| compound | symmetry | case | method | remark | result |
|---|---|---|---|---|---|
| ZrTiN | C2/m | (010) surface, 6.3 Å film | r2SCAN+rVV10 | - | vacuum work function 3.22 eV |
| Zr2Se | P63/mmc | Cl substituting for Se, 1 in 8 | PBEsol | - | ΔE_sub 0.78 eV |
| Ge1 Hf1 O4 | I41/amd, No. 141 | - | B3LYP | - | theoretical widest band gap in the vicinity of the Fermi level 6.399 eV; theoretical energy gap between occupied and unoccupied states 6.399 eV |
| Co1 Pt5 | Cmmm, No. 65 | - | HSE06 | - | electronic DOS in a window of about ±0.2 eV centered on the Fermi energy 0.491 states/eV per atom; spin polarization near the Fermi level 1.53 %; highest spin moment of any atom 2.529 μ_B |
| Au1 Ca2 Sr1 | P4mm, No. 99 | - | LDA | - | electronic DOS in a window of about ±0.4 eV centered on the Fermi energy 0.836 states/eV per atom |
| At1 Br1 Mg1 | C2/m, No. 12 | - | HSE06+D3 | - | V/N 33.0 Å^3/atom |
| (11-20) Bi1 Cl6 Cs1 Mn1 surface | P312, No. 149 | film thickness 6.8 Å | r2SCAN+rVV10 | doubtful: it includes the strain energy of another functional's geometry | surface energy σ 0.17 J/m2 |
| Cs1 Pd1 Rb1 S2 | Imm2, No. 44 | - | PET-MAD-S 1.6 (machine-learned potential) | - | V/N 27.9 Å^3/atom |
| Cu2 In1 Ni1 | P4/mmm, No. 123 | Cu_Ni⁰, 32 atoms per supercell, pure elements as reference | PBEsol | - | defect formation energy 0.28 eV |
| Cd1 Ge1 Yb1 | P31m, No. 157 | - | r²SCAN | - | a-axis length 7.264 Å; length of lattice vector c 4.379 Å |
| Ag5 Pt1 | P4/mmm, No. 123 | - | rMS-RPBEl | doubtful: it includes the strain energy of another functional's geometry | formation energy 0.02 eV atom⁻¹ |
| Ge3 I5 La6 | P-1, No. 2 | v_I⁰ (site 1 of 3), supercell size: 28 atoms | PBEsol | - | electronic DOS in a window of about ±0.4 eV centered on the Fermi energy 0.365 states/eV per atom |
| TiAuAl | F-43m | Zr substituting for Ti, 1 in 8 | HSE06 | doubtful: it includes the strain energy of another functional's geometry | ΔE_sub -0.39 eV |
| (010) Co2 Fe3 Mn1 surface | Cmmm, No. 65 | film thickness 6.0 Å | PBEsol | - | electronic DOS in a window of about ±0.2 eV centered on the Fermi energy 1.176 states/eV per atom; spin polarization near the Fermi level 6.43 %; highest spin moment of any atom 2.787 μ_B |
| UCu2P2 | P-3m1 | (11-20) surface, 3.8 Å film | rev-vdW-DF2+SOC | - | magnetic moment 0.35 Bohr magnetons per atom |
| (100) Mg1 O4 Se1 surface | I-4, No. 82 | film thickness 10.8 Å | vdW-DF3-opt1 | - | theoretical electronic band gap 3.45 eV |
| (110) Pd8 Pt2 Rh1 surface | C2/m, No. 12 | film thickness 11.2 Å | PET-MAD-S 1.6 (machine-learned potential) | - | surface energy σ 1.98 J/m2 |
| RbMgSb | P4/nmm | - | LDA | - | elastic modulus C13 15.90 GPa; elastic modulus C33 38.53 GPa; elastic modulus C44 9.80 GPa; ν (Hill average) 0.260; vL (polycrystal) 3.356 km/s; aggregate shear-wave velocity VS 1.912 km/s |
| La6AsP2Se3 | C2/m | - | BEEF-vdW | - | electronic DOS in a window of about ±0.4 eV centered on the Fermi energy 0.471 states/eV per atom |
| GaAl3B2As6 | P3m1 | C substituting for As (site 6 of 6), 1 in 18 | AM05 | doubtful: it includes the strain energy of another functional's geometry | ΔE_sub 1.29 eV |
| Cu1 Rh2 Si1 | Fm-3m, No. 225 | Pd_Rh, sublattice concentration 1/16 | HISS | - | electronic DOS in a window of about ±0.4 eV centered on the Fermi energy 0.218 states/eV per atom |
| Nb1 Te2 | P63/mmc, No. 194 | free-standing 2D crystal, 3-layer stack | PBEsol+DMFT | - | largest long-lived d-shell local moment in the paramagnetic state 0.264 μ_B; largest instantaneous d-electron local moment 1.776 μ_B; mass enhancement factor 1.157 |
| Mg15CuPb8 | F-43m | - | r²SCAN | - | electronic DOS in a window of about ±0.4 eV centered on the Fermi energy 0.143 states/eV per atom |
| (001) Cu1 Te8 V4 surface | F-43m, No. 216 | film thickness 10.7 Å | HSE06 | doubtful: it includes the strain energy of another functional's geometry | surface energy σ 0.36 J/m2 |